Task: estimate the ωB97M-V//PBE0-D3(BJ) result for the gas-phase reaction Mg(iPr-fmd)2 → Mg(iPr-fmd) + iPr-fmd (iPr-fmd: N,N'-diisopropylformamidinato) (remark: not checked against measurements).
Answer: bond dissociation enthalpy at 298 K 451.6 kJ/mol, Gibbs energy of reaction at 298 K and 1 bar 388 kJ/mol, Gibbs energy of reaction at 500 K and 1 bar 342 kJ/mol and Gibbs energy of reaction at 700 K and 1 bar 296 kJ/mol

Task: estimate the ωB97M(2)//PBE0-D3(BJ) result for the gas-phase reaction ZrH(OMe)3 → Zr(OMe)3 + H (remark: not checked against measurements).
Answer: bond dissociation enthalpy at 298 K 309.0 kJ/mol

Q: What does PBE0-D3(BJ) give for the gas-phase reaction Si(NMe2)3(Me-amd) → Si(NMe2)3 + Me-amd (Me-amd: N,N'-dimethylacetamidinato) (remark: not checked against measurements)?
A: The bond dissociation enthalpy at 298 K is 390.0 kJ/mol and the reaction entropy at 298 K and 1 bar is 234 J/(mol K).

Q: What does ωB97M(2)//PBE0-D3(BJ) give for the gas-phase reaction AlH2F → AlH2 + F (remark: not checked against measurements)?
A: The bond dissociation enthalpy at 298 K is 658.9 kJ/mol.

Q: What does PBE0-D3(BJ) give for the gas-phase reaction Zr(NHEt)(NMe2)3 → Zr(NMe2)3 + NHEt (remark: not checked against measurements)?
A: The bond dissociation enthalpy at 298 K is 373.4 kJ/mol and the reaction entropy at 298 K and 1 bar is 170 J/(mol K).

Task: estimate the r2SCAN-D4//PBE0-D3(BJ) result for the gas-phase reaction PdCl2(cod) → PdCl(cod) + Cl (cod: 1,5-cyclooctadiene) (remark: not checked against measurements).
Answer: bond dissociation enthalpy at 298 K 304.9 kJ/mol

Q: What does CCSD(T)//PBE0-D3(BJ) give for the gas-phase reaction ReCp(CO)2(SMe2) → ReCp(CO)(SMe2) + CO (remark: not checked against measurements)?
A: The bond dissociation enthalpy at 298 K is 267.1 kJ/mol.

Task: estimate the PBE0-D3(BJ) result for the gas-phase reaction SiCl3(OPh) → SiCl3 + OPh (remark: not checked against measurements).
Answer: bond dissociation enthalpy at 298 K 385.7 kJ/mol and reaction entropy at 298 K and 1 bar 188 J/(mol K)